Computed values

## TiNbO₄ [Cmmm, No. 65]
PBEsol results
enthalpy of formation: -2.91 eV per atom

## bismuth(III) telluride (Bi₂Te₃) [R-3m, No. 166]
r2SCAN results
remark: doubtful: it includes the strain energy of another functional's geometry
enthalpy of formation: -0.25 eV per atom
expt.: formation enthalpy = -77.4 kJ/mol (298 K)